Calculated properties

Task: estimate the PET-MAD-S 1.6 (machine-learned potential) result for ordered AlAs0.25Sb0.75 [Pmm2].
Answer: modulus of rigidity (Hill average) 30.26 GPa, Young's modulus (Voigt–Reuss–Hill average) 76.52 GPa, highest Γ-point phonon frequency of the simulation cell 350.3 1/cm, ν_VRH 0.264, Vickers hardness (empirical model) 4.569 GPa and isotropic aggregate V_P 4.803 km/s

Q: What does r²SCAN+rVV10 give for Cu2ZnGeSeS3 [Cm]?
A: The hole effective mass (harmonic mean over directions) is 0.340 m0 and the alloy formation enthalpy from the I-42m parent compounds Cu2ZnGeSe4 and Cu2ZnGeS4 is 4.151 meV atom⁻¹.

Q: What does PBEsol give for GeTiO3 [R-3] (remark: doubtful)?
A: The lattice thermal conductivity κ_L along c at 300 K is 0.701 W m-1 K-1.

Q: What does r2SCAN give for LiMoOsAl [F-43m] (-2.4% biaxial strain in the (001) plane)?
A: The density of electronic states g(E) within roughly 0.2 eV on either side of the Fermi level is 0.096 states/eV per atom, the strain energy is 13.57 meV atom⁻¹ and the avg. in-plane stress (+ = tension) is -6.530 GPa.

Q: What does SCAN+rVV10 give for Pt2Pd [I4/mmm]?
A: The mean atomic volume is 14.7 Å³/atom.

Task: estimate the r²SCAN0 result for SrZrN2 [R-3m] ((0001)-plane biaxial strain: +3.6%).
Answer: calculated band gap E_g 2.22 eV

Task: estimate the r2SCAN result for Cs2PbSb2 [Ibam].
Answer: CBM effective mass 1.22 m0

Task: estimate the HSE06 result for RhB2 [Pmmn].
Answer: calculated band gap E_g 0.00 eV